Task: estimate the B3LYP-D4/C-PCM result for neutral aqueous hydrolysis of In(OH)2(H2O)–PH2 (a cluster mimicking InP) at the In–P bond (1 further explicit water, in pure water, hydrolysis) (remark: this method missed its lab check; the metal has fewer neighbors than in many solids, so may react far more easily than its film; the metal may hold too few waters; ωB97M-V's barriers on metals are below measured ones).
Answer: G(top) − G(bottom) at 25 °C for the two points that set the ωB97M-V barrier 84.5 kJ/mol

Task: estimate the B3LYP-D4/C-PCM result for the Si-Si cleavage reaction between F⁻(aq) and the SiHF2-SiH3 cluster model of silicon (3 additional explicit water molecules, 1 M etchant, associative mechanism) (remark: this method missed its lab check).
Answer: G(top) − G(bottom) at 25 °C for the two points that set the ωB97M-V barrier 89.0 kJ/mol

Task: estimate the B3LYP-D4/C-PCM result for the breaking of the Si-N bond by OH⁻(aq) in SiN_x modeled as the cluster Si(OH)3-NH2 (3 additional explicit water molecules, 1 M etchant, associative mechanism) (remark: this method missed its lab check; ωB97M-V's Si-N barriers are far below those from measured etch rates).
Answer: G(top) − G(bottom) at 25 °C for the two points that set the ωB97M-V barrier 58.9 kJ/mol

Task: estimate the B3LYP-D4/C-PCM result for the aqueous cleavage of the Si-O bond of Si(OH)3-OAl(OH)3⁻ (a cluster model of a silicate of Al) by HF (3 additional explicit water molecules, 1 M etchant, associative mechanism) (remark: this method missed its lab check; the metal has fewer neighbors than in many solids, so may react far more easily than its film; the metal may hold too few waters; forms with a further bridge, which can be much lower, were left out).
Answer: G(top) − G(bottom) at 25 °C for the two points that set the ωB97M-V barrier 78.3 kJ/mol

Q: What does B3LYP-D4/C-PCM give for native-oxide Si-H bond rupture by HF in aqueous media (Si(OSiH3)3-H cluster model of the oxide on silicon) (3 additional explicit water molecules, 1 M etchant, associative mechanism) (remark: this method missed its lab check)?
A: The G(top) − G(bottom) at 25 °C for the two points that set the ωB97M-V barrier is 101.0 kJ/mol.

Task: estimate the B3LYP-D4/C-PCM result for Si–C scission (cluster: Si(CH3)2(OH)-CH3, model for: low-k SiCOH, etchant: aq. F⁻) (with 3 extra water molecules treated explicitly, 1 mol L⁻¹ etchant, direct pathway involving no adduct) (remark: this method missed its lab check).
Answer: G(top) − G(bottom) at 25 °C for the two points that set the ωB97M-V barrier 194.8 kJ/mol

Task: estimate the B3LYP-D4/C-PCM result for the aqueous etch step in which HF2⁻ breaks the Si-O bond of the Ti-silicate cluster Si(OH)3-OTi(OH)3 (3 additional explicit water molecules, 1 M etchant, associative mechanism) (remark: this method missed its lab check; the metal has fewer neighbors than in many solids, so may react far more easily than its film; the metal may hold too few waters; forms with a further bridge, which can be much lower, were left out).
Answer: G(top) − G(bottom) at 25 °C for the two points that set the ωB97M-V barrier 57.1 kJ/mol

Task: estimate the B3LYP-D4/C-PCM result for the aqueous cleavage of the Si-O bond of Si(OSiH3)2(SiH3)-OSiH3 (a cluster model of silicon's native oxide) by HF with H3O⁺ (explicit solvation by 3 extra waters, 1 molar etchant in preassociated form, associative channel) (remark: this method missed its lab check).
Answer: G(top) − G(bottom) at 25 °C for the two points that set the ωB97M-V barrier 74.2 kJ/mol

Q: What does B3LYP-D4/C-PCM give for Al-N bond breaking by H3PO4(aq) in AlN modeled as an Al(OH)2(H2O)-NHAl(OH)2(H2O) cluster (3 extra explicit H2O, [etchant] = 1 M, incoming ligand coordinates to the metal first) (remark: this method missed its lab check; the metal has fewer neighbors than in many solids, so may react far more easily than its film; the metal may hold too few waters; ωB97M-V's barriers on metals are below measured ones; forms with a further bridge, which can be much lower, were left out)?
A: The G(top) − G(bottom) at 25 °C for the two points that set the ωB97M-V barrier is 57.1 kJ/mol.

Q: What does B3LYP-D4/C-PCM give for the aqueous cleavage of the Si-N bond of SiH3-NHSiH3 (a cluster model of hydrogen-rich nitride or polysilazane) by HF with H3O⁺ (3 further explicit waters, etchant at 1 mol/L, its parts already together, associative path) (remark: this method missed its lab check; ωB97M-V's Si-N barriers are far below those from measured etch rates)?
A: The G(top) − G(bottom) at 25 °C for the two points that set the ωB97M-V barrier is 36.2 kJ/mol.

Q: What does B3LYP-D4/C-PCM give for the aqueous cleavage of the Si-H bond of SiH(SiH3)2-H (a cluster model of silicon) by water (3 further explicit waters, in pure water, associative path) (remark: this method missed its lab check)?
A: The G(top) − G(bottom) at 25 °C for the two points that set the ωB97M-V barrier is 143.6 kJ/mol.

Q: What does B3LYP-D4/C-PCM give for Ge–Si bond cleavage in GeH2(SiH3)-SiH3 (SiGe cluster model) by HF with acetic acid in aqueous solution (with 3 extra waters treated explicitly, 1 mol L⁻¹ preassembled etchant, direct pathway involving no adduct) (remark: this method missed its lab check; ωB97M-V's barriers for Ge and SiGe are far above those from measured etch rates)?
A: The G(top) − G(bottom) at 25 °C for the two points that set the ωB97M-V barrier is 175.9 kJ/mol.